Simulation summary

one boron atom introduced into the amorphous Ru50Ta50 structure, strongest binding site per cell, averaged across cells by r²SCAN (remark: a learned potential made the glass) → distance from B to the nearest host atom 2.09 Å, coordination number of B 8